Simulation summary

formula  system  method  remark  result
Si(OEt)4 adsorbed on bare rutile TiO2(110)  coverage 0.87 per nm², reacted: split into SiC6H15O3 (on O and Ti) and C2H5O (on Ti), 1 Si-O bond opened  rev-vdW-DF2//r²SCAN+rVV10  not checked against measurements; depends on the slab's thickness; other products may be lower  reactive adsorption energy E$_{ads}$ vs. gas-phase adsorbate (more negative = stronger binding) -2.45 eV
amorphous SiO$_{2}$ with 4.1 OH/nm²  reaction C2H3O2* + NH3 → AcOH + NH2* at a full inhibitor layer of acetic acid (bound by AcOH + OH* → C2H3O2* + H2O; 3.4 per nm²), slab cell with a surface area of 1.45 nm²  rev-vdW-DF2//r²SCAN+rVV10  r2SCAN+rVV10 missed its lab check on layers' densities and losses; a higher saddle may lie on the way; one patch of a glass that a learned potential made; the slab has a lower form  reaction barrier from the adsorbed state 0.79 eV; saddle-point energy relative to the isolated reactants 0.28 eV
HF adsorbed on AlN(10-10), with one F on each top Al and one H on each top N  coverage 1.08 per nm², intact  HSE06-D3//r²SCAN+rVV10  not checked against measurements  adsorption energy E$_{ads}$ (negative = exothermic) -0.47 eV
cubic GaAs  Mo$_{\mathrm{i}}$ defect  r2SCAN  -  Mo–Ga nearest-neighbour bond length for charge +2 2.56 Å; Mo–Ga nearest-neighbour bond length for charge +1 2.52 Å; Mo–Ga nearest-neighbour bond length for charge 0 2.52 Å
the reaction SiFN(CH3)2* → SiN(CH3)2* + F* on Si-terminated TaSi2(10-12)  -  RPBE//rev-vdW-DF2  not checked against measurements  reaction energy with each species adsorbed separately -0.07 eV
β-Si$_{3}$N$_{4}$(0001) surface terminated with 6.0 NH$_{2}$ and 6.0 NH per nm²  band of the symmetric N-H stretch of weakly hydrogen-bonded NH2 bonded to Si (one mode per cell) at the reacting site after the step N-H* + SiH3(NiPr2) → N-SiH3* + HNiPr2, A$_{cell}$ = 1.5 nm²  r²SCAN+rVV10  not checked against measurements; the product may have lower forms  surface-normal component of the infrared intensity per cell 0.4 km/mol
free pair of neutral potassium and selenium atoms  ΔE = E$_{pair}$ − ΣE_atom, lowest electronic state identified  scalar-relativistic LDA  not checked against measurements  two-body interaction energy at 0.5 Å separation 1208.4 eV; two-body interaction energy at 0.6 Å separation 671.2 eV; two-body interaction energy at 0.7 Å separation 409.3 eV; two-body interaction energy at 0.8 Å separation 265.3 eV; two-body interaction energy at 0.9 Å separation 175.6 eV; two-body interaction energy at 1 Å separation 116.1 eV
(11$\bar{2}$0) 180° domain wall in R3c LiNbO$_{3}$  Y wall at +1% equibiaxial strain transverse to P$_{s}$  LDA on r²SCAN+rVV10 geometries  not checked against measurements  domain-wall energy 112.9 mJ/m²; Peierls energy barrier for one-step translation of the whole domain wall 37.5 mJ/m²
gas-phase dissociative ionization e⁻ + Hf(NMe2)(OH)3 → Hf(OH)3⁺ + NMe2 + 2 e⁻  -  r²SCAN-D4//ωB97X-D3(BJ)  not checked against measurements  0 K thermochemical threshold energy 10.18 eV
bare Ru(0001)  surface Ru atom (bonded to 9 Ru, and to N and Si of the adsorbate; level with the adsorbate-free surface's top heavy atom) beside reacted trisilylamine (split into H6NSi3 (on Ru) and 3 × H (on Ru)), coverage 0.99 per nm²  r²SCAN on r²SCAN+rVV10 geometries  other products may be lower  ground-state Bader charge of Ru 0.10 e; Bader atomic charge q(Ru) in the core-hole final state, hole charge counted -0.20 e
gas-phase reaction Zn(N(CH3)2)(C2H5) → Zn(N(CH3)2) + C2H5  -  RPBE//PBE0-D3(BJ)  not checked against measurements  molar enthalpy of reaction at 298 K 242.7 kJ/mol
Cu2 cluster adsorbed on monolayer WS$_{2}$  adsorbed without reacting with the surface  HSE06+D3(BJ)//r²SCAN+rVV10  the same calculation in r2SCAN+rVV10 missed its lab check  energy of the heaped or upright form less the flat-lying form -0.10 eV